Simulation summary

Within GGA-PBE, a two-dimensional structure of WPt2S6 is found to have a work function of 4.96 eV.